formula  space group  method  result
tetragonal Ga3ZnNd  I4mm, No. 107  DFT (PBEsol)  logarithmic average phonon frequency ω_log 10.4 meV; product λ⟨ω²⟩ of EPC constant and mean square phonon frequency 64 meV²
hexagonal Pd3Mg2Sc3  P6_3/mcm, No. 193  DFT (PBEsol)  logarithmic average phonon frequency ω_log 11.7 meV; London magnetic penetration depth of the defect-free crystal 85 nm; clean-limit coherence length 167 nm; superconducting gap anisotropy on the Fermi surface 84 %; product λ⟨ω²⟩ of EPC constant and mean square phonon frequency 136 meV²
orthorhombic PtLa3Si2  Pnma, No. 62  DFT (PBEsol)  logarithmic average phonon frequency ω_log 10.6 meV; London magnetic penetration depth of the defect-free crystal 156 nm; clean-limit coherence length 460 nm; product λ⟨ω²⟩ of EPC constant and mean square phonon frequency 96 meV²
trigonal In2S  P-3m1, No. 164  DFT (PBEsol)  logarithmic average phonon frequency ω_log 8.4 meV; London magnetic penetration depth of the defect-free crystal 50 nm; clean-limit coherence length 120 nm; superconducting gap anisotropy on the Fermi surface 28 %; product λ⟨ω²⟩ of EPC constant and mean square phonon frequency 148 meV²
InTi2C MAX phase  -  DFT (r2SCAN)  logarithmic average phonon frequency ω_log 31.0 meV; r2SCAN product λ⟨ω²⟩ of EPC constant and mean square phonon frequency 220 meV²
tetragonal CuLaSb2  P4/nmm, No. 129  DFT (PBEsol)  logarithmic average phonon frequency ω_log 9.2 meV; London magnetic penetration depth of the defect-free crystal 49 nm; clean-limit coherence length 3219 nm; product λ⟨ω²⟩ of EPC constant and mean square phonon frequency 59 meV²
tetragonal Zr2Si  I4/mcm, No. 140  DFT (PBEsol)  logarithmic average phonon frequency ω_log 21.1 meV; product λ⟨ω²⟩ of EPC constant and mean square phonon frequency 122 meV²
rhombohedral Th2SeI2  R-3m, No. 166  DFT (PBEsol)  logarithmic average phonon frequency ω_log 4.3 meV; product λ⟨ω²⟩ of EPC constant and mean square phonon frequency 26 meV²
tetragonal RuLaSi3  I4mm, No. 107  DFT (PBEsol)  logarithmic average phonon frequency ω_log 21.9 meV; London magnetic penetration depth of the defect-free crystal 55 nm; clean-limit coherence length 1125 nm; product λ⟨ω²⟩ of EPC constant and mean square phonon frequency 287 meV²
tetragonal Co2KP2  I4/mmm, No. 139  DFT (PBEsol)  logarithmic average phonon frequency ω_log 23.2 meV; product λ⟨ω²⟩ of EPC constant and mean square phonon frequency 163 meV²
Ti3SnN2  P63/mmc  DFT (PBEsol)  logarithmic average phonon frequency ω_log 33.1 meV; London magnetic penetration depth of the defect-free crystal 68 nm; clean-limit coherence length 16 nm; superconducting gap anisotropy on the Fermi surface 35 %; product λ⟨ω²⟩ of EPC constant and mean square phonon frequency 1478 meV²